Formula	Symmetry	Case	Method	Theoretical bandgap [eV]
CsRbInGaO4	I-4, No. 82	at 6 GPa	DD-r²SCANH+SOC	5.59